DFT results

## Si (space group Fd-3m), As on Si's site at the 90° Shockley partial, Burgers vector 1/6⟨112⟩, line along ⟨110⟩, glide plane (111), core structure: glide set, with the single-period reconstruction, one defect per 15.4 Å of line
dielectric-dependent r²SCAN hybrid on r²SCAN geometries results
remark: the same calculation in r2SCAN missed its lab check
binding energy to the dislocation (positive if they attract, charge +1): 0.15 eV

## indium phosphide (space group F-43m), Sn on In's site at the P core of the 90° Shockley partial, Burgers vector 1/6⟨112⟩, line along ⟨110⟩, glide plane (111), core structure: glide set, with the double-period reconstruction, one defect per 16.7 Å of line
r2SCAN results
remark: this method missed its lab check in Si; only the best place tried, as it's hardly bound or is repelled; includes the potential of a charged line, which depends on the cell
binding energy to the dislocation (positive if they attract, charge +1): -0.01 eV

## GaN (space group P63mc), interstitial Li at the perfect basal screw dislocation, Burgers vector 1/3⟨11-20⟩, line along ⟨11-20⟩, core structure: shuffle set, in the middle of a six-membered ring, one defect per 12.7 Å of line
HSE06 on r²SCAN geometries results
remark: the same calculation in r2SCAN missed its lab check in Si
binding energy to the dislocation (positive if they attract, charge +1): 0.18 eV

## GaAs (space group F-43m), Be on Ga's site at the Ga core of the Frank partial of vacancy type, Burgers vector 1/3⟨111⟩, line along ⟨110⟩, fault plane (111), lowest core structure found, one defect per 16.0 Å of line
r2SCAN results
remark: this method missed its lab check in Si; includes the potential of a charged line, which depends on the cell
binding energy to the dislocation (positive if they attract, charge -1): 0.13 eV

## germanium (space group Fd-3m), Cu on Ge's site at the perfect screw dislocation, Burgers vector 1/2⟨110⟩, line along ⟨110⟩, core structure: glide set, reconstructed with a double period, one defect per 16.1 Å of line
r2SCAN results
remark: this method missed its lab check in Si
binding energy to the dislocation (positive if they attract, charge -1): 0.99 eV

## zinc sulfide (space group F-43m), O on S's site at the Zn core of the 30° Shockley partial, Burgers vector 1/6⟨112⟩, line along ⟨110⟩, glide plane (111), core structure: glide set, unreconstructed, one defect per 15.2 Å of line
HSE06 on r²SCAN geometries results
remark: the same calculation in r2SCAN missed its lab check in Si
binding energy to the dislocation (positive if they attract, charge 0): 0.31 eV

## silicon carbide (space group F-43m), Sc on Si's site at the C core of the 90° Shockley partial, Burgers vector 1/6⟨112⟩, line along ⟨110⟩, glide plane (111), core structure: glide set, with the double-period reconstruction, one defect per 12.3 Å of line
dielectric-dependent r²SCAN hybrid on r²SCAN geometries results
remark: the same calculation in r2SCAN missed its lab check in Si
binding energy to the dislocation (positive if they attract, Fermi level at mid-gap, charge 0 at the core and -1 in the bulk): 1.56 eV

## aluminum nitride (space group P6$_3$mc), Ca on Al's site at the threading mixed (a+c) dislocation, Burgers vector b = 1/3⟨11-23⟩, ξ ∥ [0001], glide plane (1-100), most stable core structure found, defect spacing of 10.0 Å along the dislocation line
HSE06 on r²SCAN geometries results
remark: the same calculation in r2SCAN missed its lab check in Si; may not be converged with the cell's size
binding energy to the dislocation (positive if they attract, charge -1): 2.90 eV
binding energy to the dislocation (positive if they attract, charge +1): 5.01 eV
binding energy to the dislocation (positive if they attract, charge 0): 3.75 eV

## cadmium telluride (space group F-43m), interstitial Cu at the Cd core of the 30° Shockley partial, Burgers vector 1/6⟨112⟩, line along ⟨110⟩, glide plane (111), core structure: glide set, unreconstructed, one defect per 18.5 Å of line
r2SCAN results
remark: this method missed its lab check in Si; includes the potential of a charged line, which depends on the cell
binding energy to the dislocation (positive if they attract, Fermi level 0.36 eV above the valence band): 0.09 eV
binding energy to the dislocation (positive if they attract, Fermi level 1.12 eV above the valence band): 0.62 eV

## boron arsenide (space group F-43m), interstitial Be at the As core of the 30° Shockley partial, Burgers vector 1/6⟨112⟩, line along ⟨110⟩, glide plane (111), core structure: glide set, with its core atoms paired along the line, one defect per 13.5 Å of line
r2SCAN results
remark: this method missed its lab check in Si; the clean dislocation would itself be charged
binding energy to the dislocation (positive if they attract, Fermi level at mid-gap, charge 0 at the core and +2 in the bulk): 2.31 eV

## carbon (space group Fd-3m), Sn on C's site at the 90° Shockley partial, Burgers vector 1/6⟨112⟩, line along ⟨110⟩, glide plane (111), core structure: glide set, with the double-period reconstruction, one defect per 10.1 Å of line
r2SCAN results
remark: this method missed its lab check in Si; the core shifts or is rebuilt, so it depends on the defects' spacing
binding energy to the dislocation (positive if they attract, charge 0): 5.01 eV

## gallium antimonide (space group F-43m), Fe on Ga's site at the Sb core of the 90° Shockley partial, Burgers vector 1/6⟨112⟩, line along ⟨110⟩, glide plane (111), core structure: glide set, with the double-period reconstruction, one defect per 17.3 Å of line
r2SCAN results
remark: this method missed its lab check in Si; includes the potential of a charged line, which depends on the cell
binding energy to the dislocation (positive if they attract, Fermi level 0.07 eV above the valence band): 0.54 eV
binding energy to the dislocation (positive if they attract, Fermi level 0.35 eV above the valence band): 0.60 eV